According to transition-state theory on r²SCAN+rVV10, the reaction HfCp(NMe2)3 → C11H22HfN3* + H* (by C-H scission; HfCp(NMe2)3 = (cyclopentadienyl)tris(dimethylamido)hafnium) at a full inhibitor layer of 1,3-dimethylimidazol-2-ylidene (bound by IMe → C5H7N2* + ½ H2; 3.4 per nm²) on W(110) (clean surface) (at a gas pressure of 10 Pa, in a 1.48 nm² simulation cell) (remark: not checked against measurements; an unconfirmed saddle; with estimated vibrations) has an Arrhenius activation energy at 250 °C, relative to the adsorbed state of 1.69 eV, a base-10 logarithm of the Arrhenius A factor for reaction from the adsorbed precursor state in s⁻¹ at 250 °C of 8.2, a lg(k/s⁻¹) for the reaction starting from the adsorbed state, 250 °C of -8.1 and a log10 of the reactive sticking coefficient at 250 °C of -20.3.
According to transition-state theory on rev-vdW-DF2//r²SCAN+rVV10, the reaction O-H* + Ru(EtCp)2 → O-Ru(EtCp)* + EtCpH (Ru(EtCp)2 = bis(ethylcyclopentadienyl)ruthenium) at a full inhibitor layer of trimethoxy(phenyl)silane (bound by SiPh(OMe)3 + H* → SiC8H11O2* + CH4O; 2.1 per nm²) on non-crystalline SiO2 with 4.1 surface OH groups per square nanometer (at a gas pressure of 10 Pa, in a 1.45 nm² simulation cell) (remark: not checked against measurements; one patch of a glass that a learned potential made; the slab has a lower form; with estimated vibrations) has an Arrhenius activation energy at 250 °C, relative to the adsorbed state of 2.92 eV, a lg(k/s⁻¹) for the reaction starting from the adsorbed state, 250 °C of -17.0, a log10 kr (reverse reaction, kr in s⁻¹) at 250 °C of 5.0 and a log10 of the reactive sticking coefficient at 250 °C of -30.4.
At the transition-state theory on optB88-vdW//r²SCAN+rVV10 level, the reaction N-H* + TiI4 → N-TiI3* + HI on amorphous Si3N4 with 4.3 NH2 and 4.3 NH per nm² (1.16 nm² cell, gas at 10 Pa) (remark: r2SCAN+rVV10 missed its lab check on sticking probabilities; its edge-sharing tetrahedra may be unusually reactive; one patch of a glass that a learned potential made; the slab has a lower form) shows an Arrhenius activation energy at 250 °C, relative to the adsorbed state of 0.49 eV, a lg(k/s⁻¹) for the reaction starting from the adsorbed state, 250 °C of 6.5 and a log10 of the reactive sticking coefficient at 250 °C of -0.2.
At the transition-state theory on r²SCAN+rVV10 level, the reaction Hf(MeCp)2Me(OMe) → Hf(MeCp)2(OMe)* + Me* (Hf(MeCp)2Me(OMe) = methoxo(methyl)bis(methylcyclopentadienyl)hafnium) on clean TiN(100) (at a gas pressure of 10 Pa, in a 1.16 nm² simulation cell) (remark: this method missed its lab check on sticking probabilities; a higher saddle may lie on the way; crowded by its periodic images) shows an Arrhenius activation energy at 250 °C, relative to the adsorbed state of 0.63 eV, a base-10 logarithm of the Arrhenius A factor for reaction from the adsorbed precursor state in s⁻¹ at 250 °C of 12.5, a lg(k/s⁻¹) for the reaction starting from the adsorbed state, 250 °C of 6.4, a log10 kr (reverse reaction, kr in s⁻¹) at 250 °C of 4.2 and a lg(rf / s⁻¹) per site, reverse reaction excluded, T = 250 °C of 2.8.